At the SevenNet-l3i5 (machine-learned potential) level, a substitutional Cu impurity at the Ni site (CuNi) (next to 4 Mo and 8 Pt) in MoPt₄Ni₃ in C2/m (sublattice concentration 1/12) shows a substitution energy of 0.7 eV.

At the rVV10 level, a sheet of TaMoSe4 in Pmma (1 layer) shows an energy of formation of -0.6 eV/atom.

According to HSE, RhPdZnGa in P4mm has a density of states within about 0.2 eV of the Fermi level of 0.233 states/eV per atom and a mean Fermi velocity of 7.981 10⁵ m/s.

At the HSE level, the (001) surface of pyrite-type PbO2 in Pa-3 (5.4 Å film) shows an electron affinity of 6.8 eV.